First-principles data

a-In₂O₃, In atom (bonded to 6 O; 3.39 Å from the defect) at an O vacancy with one H 3.3 Å away (charge -1; as H on metal; the missing O was bonded to 3 In; the metals nearest to the vacant site are In at 1.4 Å, In at 1.9 Å, In at 2.3 Å, In at 3.1 Å and In at 3.8 Å) / LAK on r²SCAN geometries (remark: such values missed their lab check, which had only other elements; a learned potential made the glass; metals trap two of the electrons, and in HSE06 such forms are almost never as stable as charge +1) / ¹¹⁵In nuclear quadrupole coupling constant (C_Q) 271 MHz